Q: What does r2SCAN with HSE06 band edges give for a Ta_In center in InAl3As4 in P-43m (ordered alloy, at the chemical-potential limit that minimizes the defect formation energy, μ_Ta = -0.93 eV and μ_In = -0.44 eV referenced to the elements) (remark: not checked against measurements)?
A: The formation energy in the +2 charge state with the Fermi level at the valence band maximum is 1.24 eV, the formation energy in the +1 charge state with the Fermi level at the valence band maximum is 1.76 eV, the formation energy in the 0 charge state with the Fermi level at the valence band maximum is 2.75 eV, the formation energy in the -1 charge state with the Fermi level at the valence band maximum is 4.99 eV, the formation energy in the -2 charge state with the Fermi level at the valence band maximum is 7.64 eV and the formation energy ΔEf with the Fermi level at the center of the bandgap is 2.75 eV.

Q: What does ωB97M-V/C-PCM//B3LYP-D4 give for the aqueous cleavage of the Si-C bond of SiF3-CH3 (a cluster model of a low-k organosilicate) by water (1 further explicit water, in pure water, associative path) (remark: this method missed its lab check)?
A: The log10 of the per-bond transition state theory rate in s⁻¹ at 25 °C in pure H2O is -17.3.

Q: What does LAK on r2SCAN geometries give for an O atom (bonded to 1 In and 2 Ga; 2.89 Å from the defect) at an O vacancy with one H 3.7 Å away (charge -1; as H on metal; the missing O was bonded to 1 In, 1 Ga and 2 Zn; the metals nearest to the vacant site are Ga at 1.2 Å, Ga at 1.7 Å, Ga at 2.8 Å, Zn at 3.0 Å and In at 3.3 Å) in amorphous InGaZnO4 generated with a cooling rate of 3 K/ps (remark: such values missed their lab check; a learned potential made the glass; it may ionize in a larger cell; metals trap two of the electrons, and in HSE06 such forms are almost never as stable as charge +1)?
A: The nuclear quadrupole coupling constant C_Q of ¹⁷O is 5.38 MHz.

Task: estimate the LAK on r2SCAN geometries result for an O atom (bonded to 2 In and 2 Zn; 3.54 Å from the defect) at an O vacancy with one H 2.2 Å away (charge -1; as H on metal; the missing O was bonded to 3 In and 1 Ga; the metals nearest to the vacant site are Ga at 1.6 Å, In at 2.2 Å, In at 2.5 Å, In at 2.5 Å and Ga at 3.4 Å) in amorphous In-Ga-Zn-O (In:Ga:Zn = 2:1:2) (remark: such values missed their lab check; a learned potential made the glass; it may ionize in a larger cell; metals trap two of the electrons, and in HSE06 such forms are almost never as stable as charge +1; the sign means little, as η is near 1).
Answer: nuclear quadrupole coupling constant C_Q of ¹⁷O 2.18 MHz

Q: What does RPBE//rev-vdW-DF2 give for the elementary step RhH(PF3)4* → Rh(PF3)4* + H* on NH-covered Rh(111) with 5.7 preadsorbed NH per nm² (slab cell with a surface area of 1.57 nm²) (remark: an adsorbed state may be short-lived; the reactant is unbound in this method, so this means little)?
A: The reaction barrier measured from the adsorbed reactant is 0.12 eV.

Task: estimate the PBEsol ΔSCF on r2SCAN+rVV10 geometries result for a C atom (bonded to 3 H and N; 1.7 Å above the adsorbate-free surface's top heavy atom) of intact adsorbed HfCp(NMe2)3 on surface-fluorinated (-111)-oriented monoclinic HfO2 (fluorine areal density 18.3 nm⁻²) (adsorption density 0.76 nm⁻²) (remark: not checked against measurements; the surface is metastable, as it has a lower form; a bond of the surface opens).
Answer: C 1s core-level shift relative to C bonded to 3 H and one N in gas-phase CpHf(NMe2)3 0.63 eV

Q: What does RPBE//rev-vdW-DF2 give for the elementary step C2H5* + * → CH3* + CH2* on Ir(100) (remark: not checked against measurements)?
A: The ΔEr (each adsorbed species calculated separately) is -0.01 eV.

Q: What does r2SCAN with HSE06 band edges give for a W_i center in Ga3AlP4 in P-43m (ordered alloy) (remark: a lower state may be missing; spin-orbit coupling matters here, and is left out; less sure for a partly filled d or f shell)?
A: The transition level ε(+/2+) measured from the VBM is 0.55 eV, the transition level ε(+/2+) measured down from the CBM is 1.74 eV, the transition level ε(0/+) measured from the VBM is 1.11 eV and the transition level ε(0/+) measured down from the CBM is 1.18 eV.

Q: What does DD-r2SCAN give for As on Si's site next to Sb on Si's site in diamond cubic Si in Fd-3m (net spin 0 μB at charge +2 and 1 μB at charge +1) (remark: the pair isn't bound at some charges)?
A: The transition level ε(+/2+) measured from the VBM is 0.71 eV and the transition level ε(+/2+) measured down from the CBM is 0.44 eV.

Task: estimate the rev-vdW-DF2 result for the reaction Ru(chd)(CO)3* → Ru(CO)3* + chd* on Al-terminated RuAl(100) precovered with 1.9 CH3CH(CH2)CH3 per nm² (1.61 nm² cell, chd: 1,3-cyclohexadiene) (remark: a lower path may have been missed; DFT didn't follow the whole path).
Answer: transition-state Ru–C bond length for the bond being broken 2.13 angstrom, absolute value of the transition-state imaginary frequency, frozen slab 183 cm-1, net charge on the adsorbate at the saddle point (Bader partitioning) -2.00 e and E_ZPE(TS) − E_ZPE(IS) -0.07 eV

Q: What does transition-state theory with Eckart tunneling on CCSD(T)//ωB97X-D3(BJ) give for the gas-phase reaction Ta(NH2)2I3 + NH3 → Ta(NH2)3I2 + HI (remark: the same calculation in ωB97M-V missed its lab check on rates; its basis overbinds saddles with such heavy atoms, so the barrier is probably too low)?
A: The log₁₀ of the rate coefficient in cm³ molecule⁻¹ s⁻¹ at 100 °C in the high-pressure limit is -17.7, the log₁₀ of the rate coefficient in cm³ molecule⁻¹ s⁻¹ at 200 °C in the high-pressure limit is -16.8, the log₁₀ of the rate coefficient in cm³ molecule⁻¹ s⁻¹ at 300 °C in the high-pressure limit is -16.2 and the log₁₀ of the rate coefficient in cm³ molecule⁻¹ s⁻¹ at 400 °C in the high-pressure limit is -15.8.

Task: estimate the rev-vdW-DF2 result for RuO4 adsorbed on Ru(10-15) precovered with 8.9 CO per nm² (1.35 nm² cell) (remark: this method missed its lab check on clean surfaces; the layer rearranges into a higher form than its reference, and a lower one may exist; the search may have missed a lower arrangement of the layer).
Answer: adsorption energy E_ads (negative = bound) -4.08 eV

Task: estimate the r2SCAN+rVV10//rev-vdW-DF2 result for Ni(cyclo[C(CHCH3)CHCHCHCH]) adsorbed on Ni-terminated δ-Ni2Si(100) (axes b < a < c) precovered with 15.3 Si per nm² (1.05 nm² cell) (remark: the same calculation in rev-vdW-DF2 missed its lab check on clean surfaces).
Answer: formation energy relative to Ni(s), CH4(g) and H2(g) 6.75 eV

Task: estimate the rev-vdW-DF2 result for the reaction Si3H8* + Cl* → SiH3SiH2SiH2* + HCl* on Ni/Si-terminated NiSi(010) (axes b < a < c) (remark: not checked against measurements; an adsorbate has partly split).
Answer: ΔEr (each adsorbed species calculated separately) 0.55 eV

Task: estimate the ωB97M-V//ωB97X-D3(BJ) result for the gas-phase dissociative ionization e⁻ + Si(OMe)3(acac) → Si(OMe)3⁺ + acac + 2 e⁻ (acac: acetylacetonato) (remark: not checked against measurements).
Answer: thermodynamic threshold (T = 0 K) 10.45 eV

Task: estimate the PBE0-D3(BJ)//ωB97X-D3(BJ) result for the gas-phase dissociation Ru(NH2)(hfac)(CO)2 → Ru(hfac)(CO)2 + NH2 (hfac: hexafluoroacetylacetonato) (remark: not checked against measurements).
Answer: bond cleavage energy at 0 K 2.12 eV

Q: What does LAK ΔSCF on r2SCAN geometries give for an In atom (neighbours O at 2.10, 2.11 and 2.19 Å; H at 1.87 and 1.91 Å; nearest metal In at 3.16 Å; 1.87 Å from the defect) at an O vacancy holding two H (charge 0; as two H on metals; the missing O was bonded to 4 In; nearest metals In at 2.1 Å, In at 2.2 Å, In at 2.4 Å, In at 2.9 Å and In at 3.9 Å) in In2O3 in the amorphous state (remark: not checked against measurements; a learned potential made the glass)?
A: The In 3d core-level shift (CLS) from the mean In binding energy in the pristine film is 0.20 eV.

Q: What does PBEsol ΔSCF on HSE06 geometries give for a Ga atom (bonded to 3 As at 2.40 to 2.42 Å; 2.6 Å from the defect's centre; 1.4 Å into the In0.5Ga0.5As from the interface) at an As dangling bond (backed by two Ga and one In) with added F (charge 0; 0.9 Å into the In0.5Ga0.5As from the interface) in a stack of (110) In0.5Ga0.5As capped with Al2O3 (remark: atoms' shifts narrowly missed their lab check; one small model of the interface; the alloy is an ordered stand-in)?
A: The Ga 2p binding energy shift referenced to the average in the interior of defect-free In0.5Ga0.5As is 0.42 eV, the Ga 2p core-level shift in the initial-state approximation, relative to the average for atoms inside the In0.5Ga0.5As in the absence of the defect is 0.39 eV and the screening contribution to the Ga 2p core-level shift, referenced to the average inside the In0.5Ga0.5As without the defect is 0.03 eV.

Task: estimate the DD-PBE0 on HSE06 geometries result for Al on Y's site next to Zr on Y's site in cubic Y2O3 in Ia-3 (charge 0, spin 1/2, on the Y site with 6 O at a mean 2.28 Å and the Y site with 6 O at a mean 2.28 Å, about C1 symmetry, nucleus: Zr with 6 O at 2.01 to 2.23 Å, part of the defect, 6.01 Å from the atom with the most spin) (remark: hardly checked against measurements for such a metal; the isotropic part lacks core polarization).
Answer: Zr-91 spin-dipolar hyperfine constant A_dip (A∥ = A_iso + 2A_dip) -0.03 MHz

Task: estimate the rev-vdW-DF2//r2SCAN+rVV10 result for the reaction Mg-O-H* + SiCl4 → Mg-O-SiCl3* + HCl (next cycle's ligand exchange; following O-H* + MgCp2 → O-Mg(C5H5)* + CpH and then O-Mg(C5H5)* + H2O → O-Mg(OH)* + CpH; the grafted Mg is bonded to two O and one OH of the surface) on α-cristobalite SiO2(101) surface with 4.9 single silanol groups/nm² (A_cell = 1.63 nm²) (remark: not checked against measurements; the starting surface has a lower form).
Answer: energy change on reactant adsorption (adsorbed minus separated) -1.29 eV, reaction energy from separated reactants to separated products -0.64 eV, energy of the separated products relative to the separated reactants for the best site identified -0.83 eV, reaction energy ΔEr before product desorption, referenced to the separated reactants -1.07 eV and ΔE for desorption of the volatile product 0.43 eV

Task: estimate the LAK on r2SCAN geometries result for a Zn atom (bonded to 4 O; 2.84 Å from the defect) at an O vacancy with one H 3.7 Å away (charge -1; as H on metal; the missing O was bonded to 1 In and 2 Zn; the metals nearest to the vacant site are Zn at 1.7 Å, In at 1.8 Å, Zn at 1.8 Å, Zn at 3.0 Å and In at 3.4 Å) in amorphous indium-zinc oxide (2:1 In:Zn) (remark: such values missed their lab check; a learned potential made the glass; it may ionize in a larger cell; metals trap two of the electrons, and in HSE06 such forms are almost never as stable as charge +1).
Answer: C_Q(⁶⁷Zn) 23.1 MHz

Task: estimate the r2SCAN+rVV10 result for the reaction NH2* + MeOH → OMe* + NH3 (surface group's replacement) on NH2/H-terminated GaN(10-10) (one NH2 per surface Ga, one H per surface N) (A_cell = 0.99 nm²).
Answer: position of the slab's highest filled level on the vacuum scale following the reaction and release of any volatile product -5.13 eV, post-reaction slab LUMO (vs. vacuum, any volatile product removed) -2.57 eV and net change over the step in the simulation cell's out-of-plane dipole (positive outwards, initial surface to final surface, any gas-phase product removed) -0.03 e Å

Task: estimate the r2SCAN-D4/SMD//B3LYP-D4 result for the breaking of the Al-As bond in a cluster model of AlAs, Al(OH)2(H2O)-AsH2, on reaction with HF in the aqueous phase (extra explicit waters: 3, etchant: 1 M, mechanism: direct (no adduct), path: alternative to the lowest found) (remark: this method missed its lab check; the metal has fewer neighbors than in many solids, so may react far more easily than its film; the metal may hold too few waters; ωB97M-V's barriers on metals are below measured ones).
Answer: Δ‡G at 25 °C (greatest increase from the reactants or any preceding local minimum) 37.7 kJ mol⁻¹

Task: estimate the harmonic transition-state theory on optB88-vdW//rev-vdW-DF2 result for the reaction Ti(Cp)* + H* → Ti* + CpH* on Si/Ti-terminated Ti5Si3(0001) (remark: the same calculation in rev-vdW-DF2 missed its lab check on barriers; the program warned about an electronic state; the path's real top is probably higher; only an estimate, as no saddle converged).
Answer: log10 k_fwd (s⁻¹ per site, unit coverages) at 200 °C -21.1, log10 k_fwd (s⁻¹ per site, unit coverages) at 300 °C -15.4, log10 k_fwd (s⁻¹ per site, unit coverages) at 400 °C -11.3 and log10 kb (s⁻¹ per site, unit coverages) at 300 °C 3.7